{"compound": "tetragonal Sc3ZnAl2", "space_group": "#123", "system": "(101) surface plane, 12.5 Å slab", "method": "DFT-r2SCAN", "DOS within ~0.2 eV of EF [states/eV per atom]": 0.742}
{"compound": "CsCl-type YbIr", "system": "(110) surface plane, 13.9 Å slab", "method": "HSEsol", "remark": "doubtful", "DOS within ~0.2 eV of EF [states/eV per atom]": 1.161}
{"compound": "hexagonal ScAgGe", "space_group": "#187", "system": "(11-20) surface plane, 4.3 Å slab", "method": "DFT-PBEsol", "DOS within ~0.2 eV of EF [states/eV per atom]": 0.824}
{"compound": "tetragonal HoFe2B2", "space_group": "#139", "method": "DFT-HSE06", "DOS within ~0.2 eV of EF [states/eV per atom]": 0.270, "near-EF spin polarization [%]": -32.93, "max. atomic spin moment ms [Bohr magnetons]": 3.988}
{"compound": "LaY4Al5", "space_group": "P4/mmm", "system": "(110) surface, 10.2 Å film", "method": "DFT-PBEsol", "DOS within ~0.2 eV of EF [states/eV per atom]": 0.568}
{"compound": "Ca3Ni4In4", "system": "(001) thin film, ca. 8 Å thick, in the ordered crystal's own setting, outermost In sites occupied by Tl", "method": "DFT-r2SCAN", "DOS within ~0.2 eV of EF [states/eV per atom]": 0.688}
{"compound": "IrRh2In4", "system": "(10-11) thin film, ≈8-Å-thick layer, indices in the ordered crystal's lattice basis", "method": "DFT-PBEsol", "DOS within ~0.2 eV of EF [states/eV per atom]": 0.645}
{"compound": "tetragonal Y4CS3", "space_group": "#139", "system": "(100) surface plane, 10.8 Å slab", "method": "DFT-HSE06", "DOS within ~0.2 eV of EF [states/eV per atom]": 0.251}
{"compound": "tetragonal NiAu2Zn3", "space_group": "#123", "system": "(101) surface plane, 8.6 Å slab", "method": "DFT (LDA)", "DOS within ~0.2 eV of EF [states/eV per atom]": 0.323}
{"compound": "orthorhombic Mg5Rh6Bi", "space_group": "#65", "system": "(010) surface plane, 19.8 Å slab", "method": "N12", "DOS within ~0.2 eV of EF [states/eV per atom]": 0.426}
{"compound": "MgPdAuZn", "space_group": "F-43m", "system": "(110) surface, 8.8 Å film", "method": "DFT-PBEsol", "DOS within ~0.2 eV of EF [states/eV per atom]": 0.353}
{"compound": "tetragonal ordered CoGa0.2Al0.8", "space_group": "#123", "system": "(110) surface plane, 4.0 Å slab", "method": "DFT-HSE06", "remark": "doubtful", "DOS within ~0.2 eV of EF [states/eV per atom]": 0.184, "near-EF spin polarization [%]": 6.06}
{"compound": "tetragonal SrRhGa3", "space_group": "#107", "method": "DFT-PBEsol", "DOS within ~0.2 eV of EF [states/eV per atom]": 0.526, "VRH shear modulus G [GPa]": 29.41, "E_Hill [GPa]": 77.92, "C11 [GPa]": 112.1, "C12 [GPa]": 34.85, "C13 [GPa]": 65.69}
{"compound": "tetragonal YRh2As2", "space_group": "#129", "system": "(100) surface plane, 4.2 Å slab", "method": "DFT-r2SCAN", "DOS within ~0.2 eV of EF [states/eV per atom]": 0.767}
{"compound": "cubic CrRh3", "space_group": "#221", "method": "OFR2", "DOS within ~0.2 eV of EF [states/eV per atom]": 0.994, "mean carrier speed at the Fermi energy [10⁵ m/s]": 4.822, "near-EF spin polarization [%]": 29.74, "max. atomic spin moment ms [Bohr magnetons]": 2.248}
{"compound": "FeCoPI", "space_group": "Pmm2", "method": "r2SCAN+rVV10", "DOS within ~0.2 eV of EF [states/eV per atom]": 0.515, "mean carrier speed at the Fermi energy [10⁵ m/s]": 3.201}
{"compound": "hexagonal ordered YTe0.5Se0.5", "space_group": "#194", "method": "DFT-r2SCAN", "DOS within ~0.2 eV of EF [states/eV per atom]": 0.293}
{"compound": "monoclinic MnCoPt2Ni2", "space_group": "#10", "system": "(001) surface plane, 12.7 Å slab", "method": "r2SCAN+rVV10", "DOS within ~0.2 eV of EF [states/eV per atom]": 0.593, "near-EF spin polarization [%]": -40.59, "max. atomic spin moment ms [Bohr magnetons]": 3.808}
{"compound": "tetragonal LaPtGa3", "space_group": "#107", "method": "r2SCAN+SOC", "DOS within ~0.2 eV of EF [states/eV per atom]": 0.426}
{"compound": "tetragonal Sc2ZrPd", "space_group": "#123", "system": "(110) surface plane, 9.3 Å slab", "method": "DFT-r2SCAN", "DOS within ~0.2 eV of EF [states/eV per atom]": 0.904}
{"compound": "tetragonal LaPtInGa2", "space_group": "#129", "system": "(100) surface plane, 4.4 Å slab", "method": "optB88-vdW", "DOS within ~0.2 eV of EF [states/eV per atom]": 0.529}
{"compound": "monoclinic Pd2AuSn4", "space_group": "#12", "system": "(110) surface plane, 3.7 Å slab", "method": "vdW-DF-cx", "DOS within ~0.2 eV of EF [states/eV per atom]": 0.643}
{"compound": "cubic MoCr", "space_group": "#221", "system": "(110) surface plane, 6.3 Å slab", "method": "HSE12s", "DOS within ~0.2 eV of EF [states/eV per atom]": 0.762}
{"compound": "Mn5Rh", "space_group": "P-62m", "method": "OFR2", "DOS within ~0.2 eV of EF [states/eV per atom]": 1.241}
{"compound": "Rh2Co3", "space_group": "R-3m", "system": "(10-11) surface, 11.2 Å film", "method": "DFT-PBEsol", "DOS within ~0.2 eV of EF [states/eV per atom]": 1.376, "near-EF spin polarization [%]": -27.55, "max. atomic spin moment ms [Bohr magnetons]": 1.923}
{"compound": "rhombohedral MgLa2NbO6", "space_group": "#148", "system": "(11-20) surface plane, 8.6 Å slab", "method": "DFT-HSE06", "DOS within ~0.2 eV of EF [states/eV per atom]": 0.291}
{"compound": "BaIr4Si4", "space_group": "I4/m", "method": "vdW-DF3-opt2", "DOS within ~0.2 eV of EF [states/eV per atom]": 0.310}
{"compound": "La6GeTe5", "space_group": "C2/m", "system": "(010) surface, 20.2 Å film", "method": "vdW-DF", "DOS within ~0.2 eV of EF [states/eV per atom]": 0.597}
{"compound": "Pd3Ni", "system": "(0001) thin film, ~9 Å thick, outermost Pd replaced by Pt", "method": "DFT (LDA)", "remark": "doubtful", "DOS within ~0.2 eV of EF [states/eV per atom]": 2.013}
{"compound": "CaV2Ga4", "space_group": "I4/mmm", "system": "(101) surface, 4.0 Å film", "method": "r2SCAN+SOC", "DOS within ~0.2 eV of EF [states/eV per atom]": 0.875}
{"compound": "Hf2ZnIn", "system": "(110) thin film, ~8 Å thick, outermost In replaced by Mg", "method": "DFT-HSE06", "DOS within ~0.2 eV of EF [states/eV per atom]": 0.671}
{"compound": "tetragonal AgCuSb", "space_group": "#139", "system": "(100) surface plane, 8.3 Å slab", "method": "DFT (LDA)", "DOS within ~0.2 eV of EF [states/eV per atom]": 0.401}